Simulation summary

Calculations on the $\mathrm{In_{Ge}}$ defect (site 10 of 12) in ordered Sn$_{0.25}$Ge$_{0.75}$ (Cm) (1 in 36) with optB88-vdW (remark: doubtful: it includes the strain energy of another functional's geometry) yield a ΔE$_{sub}$ of 0.28 eV.
With SevenNet-0 (machine-learned potential), we obtain for the $\mathrm{Si_{Sb}}$ defect (3-fold site) in stibnite antimony(III) sulfide (Pnma) (1 in 16) (remark: doubtful: it includes the strain energy of another functional's geometry) a ΔE$_{sub}$ of 0.06 eV.
With r²SCAN, we obtain for Zn substituting for Cu (site 2 of 2) in CaMg6Cu6 (C2/m) (1 in 12) a ΔE$_{sub}$ of -0.23 eV.
Calculations on the $\mathrm{I_{Se}}$ defect in TiSn$_{3}$S$_{6}$Se$_{2}$ (C2) (1 in 4) with r²SCAN+SOC (remark: doubtful: it includes the strain energy of another functional's geometry) yield a ΔE$_{sub}$ of -0.11 eV.
With PET-OMat-S (machine-learned potential), we obtain for the $\mathrm{Ba_{Cs}}$ defect (next to 6 H) in Cs$_{3}$H$_{2}$Br (P$\bar{3}$m1) (1 in 12) a ΔE$_{sub}$ of 0.05 eV.
Calculations on Ge substituting for Ga in Ca2IrGaO6 (C2/m) (1 in 4) with MS0 (remark: doubtful: it includes the strain energy of another functional's geometry) yield a ΔE$_{sub}$ of 0.12 eV.
Calculations on the $\mathrm{Ga_{Zn}}$ defect in Cd$_{2}$ZnSSe$_{2}$ (Cmc2$_{1}$) (1 in 6) with HSE (remark: doubtful: it includes the strain energy of another functional's geometry) yield a ΔE$_{sub}$ of 1.53 eV.
Calculations on the $\mathrm{Se_{P}}$ defect in Sc$_{6}$P$_{2}$S$_{3}$O (P$\bar{1}$) (1 in 6) with GGA-PBEsol yield a ΔE$_{sub}$ of 0.05 eV.
Calculations on Zn substituting for Hg in CdHgS2 (R3m) (1 in 7) with MACE-MPA-0 (machine-learned potential) yield a ΔE$_{sub}$ of -1.28 eV.
With r²SCAN+SOC, we obtain for the $\mathrm{W_{Hf}}$ defect (8-fold site) in Hf$_{5}$In$_{3}$ (P6$_{3}$/mcm) (1 in 20) (remark: doubtful: it includes the strain energy of another functional's geometry) a ΔE$_{sub}$ of 0.89 eV.
With BEEF-vdW, we obtain for the $\mathrm{In_{Ga}}$ defect (site 5 of 7) in Ga$_{7}$P$_{3}$As$_{3}$Sb (R3m) (1 in 21) (remark: doubtful: it includes the strain energy of another functional's geometry) a ΔE$_{sub}$ of 0.28 eV.
With HSE, we obtain for the $\mathrm{Br_{Te}}$ defect (next to 1 Ac, 3 Na and 2 Sb) in Na$_{2}$AcSbTe$_{4}$ (P2/m) (1 in 16) (remark: doubtful: it includes the strain energy of another functional's geometry) a ΔE$_{sub}$ of -0.63 eV.